Computed values

## Pt9Ag17Sb (space group R3m)
r2SCAN meta-GGA results
shear modulus: 42 GPa
Young's modulus: 116 GPa

## Ta2PdSe6 (space group C2/m)
r²SCAN+rVV10 results
shear modulus: 21 GPa
Young's modulus: 55 GPa